Computed values

With PBEsol, we obtain for orthorhombic BaPbMgF6 (Cmcm) (remark: doubtful: the cell and its end members may not have kept one structure) a mixing energy relative to Ba2MgF6 and Pb2MgF6 in the I4/mmm structure of -17.85 meV per atom.

Calculations on BaPb3Mg2F12 (Amm2) with GAM (remark: doubtful: it includes the strain energy of another functional's geometry) yield a mixing energy relative to Ba2MgF6 and Pb2MgF6 in the I4/mmm structure of -11.09 meV per atom.